Calculated properties

Q: What does r2SCAN+rVV10 on rev-vdW-DF2 geometries give for an ordered monolayer of the phosphonic acid C8H19O3P (R-PO(OH)2 → RPO3* + H2, R = octyl) on clean Cu(111) (packing density 4.55 molecules/nm², 1 per supercell) (remark: this kind of calculation missed its lab check; such changes were mostly too negative)?
A: The Φ_coated − Φ_uncoated is -1.18 eV.

Task: estimate the r2SCAN+rVV10 on rev-vdW-DF2 geometries result for an ordered monolayer of the aminosilane C22H49NSi (O-H* + R-SiMe2(NMe2) → O-SiMe2R* + HNMe2, R = octadecyl) on 4H-SiC(0001), with one OH on each top Si atom (packing density 3.05 molecules/nm², 1 per supercell) (remark: this kind of calculation missed its lab check; on the hexagonally stacked one of this polytype's two terraces; such changes were mostly too negative).
Answer: work function shift ΔΦ on coating (vacuum-level step, excluding band bending) -0.42 eV